Within r²SCAN, BaGe(AsO<sub>4</sub>)<sub>2</sub> [C2/m] is found to have an E<sub>form</sub> of -1.89 eV/atom.
K<sub>5</sub>Sb<sub>4</sub> [C2/m] was studied in r2SCAN+rVV10, where its E<sub>form</sub> equals -0.57 eV/atom.
Within r²SCAN, Li<sub>4</sub>OsH<sub>6</sub> [R-3c] is found to have an E<sub>form</sub> of -0.48 eV/atom.
UMoB<sub>2</sub> [Pnma] was studied in r²SCAN, where its E<sub>form</sub> equals -0.38 eV/atom.